formula  symmetry  system  theory  mean transverse normal strain [%]
BaSrTi2O6 (BST 50/50)  P4/mmm  [001] axis strained uniaxially by +0.8%  PBE  -0.197
Bi2AlGa  P-4m2  [001] axis strained uniaxially by -1%  PBE  0.325
InNb4C3  P6_3/mmc  [0001] axis strained uniaxially by -0.8%  PBEsol  0.180
defect chalcopyrite cadmium gallium telluride  -  [001] axis strained uniaxially by +0.75%  PBE  -0.286
Ge2Si  P3m1  [11-20] axis strained uniaxially by +1%  r2SCAN  -0.171
CuPt-type Ga2AsSb  -  [1-100] axis strained uniaxially by -1%  PBE  0.234
Al2PSb  R3m  -2% uniaxial strain along [0001]  PBE  0.441
CuNiCo  P3m1  [11-20] axis strained uniaxially by -1.6%  PBE  0.476
Ga7P3Sb4  R3m  +2% uniaxial strain along [0001]  PBEsol  -0.382
TiZrBa2O6  P4/mmm  [110] axis strained uniaxially by -1%  PBE  0.240
Ru2TaTi  P4/mmm  [001] axis strained uniaxially by -1%  PBEsol  0.474
Ni2CoSi6  P-3m1  [0001] axis strained uniaxially by -2.4%  PBEsol  0.520
Ga4TeSe3  P3m1  [1-100] axis strained uniaxially by -1.5%  PBE+D3(BJ)  0.373
LiInO2  I41/amd  +2% uniaxial strain along [001]  PBEsol  -0.425
PbSnSeTe  P4/mmm  [001] axis strained uniaxially by -1.5%  r2SCAN  0.104
GaIn4Sb5  R3m  [11-20] axis strained uniaxially by +0.5%  PBE  -0.133